crystal & space group & system & functional & result \\
\hline
Ca$_{2}$BCN & Cmcm & - & DFT-r2SCAN & net magnetic moment μ 0.00 μB/atom \\
Li3Ag14HBr18 & P31m & no spin & r2SCAN+D4 & ΔE$_{f}$ -0.57 eV/atom \\
RhZnAl$_{2}$ & P$\bar{3}$m1 & - & DFT-r2SCAN & ΔE$_{f}$ -0.65 eV/atom \\
KAlTe$_{2}$ & R3 & - & r2SCAN+rVV10 & net magnetic moment μ 0.00 μB/atom \\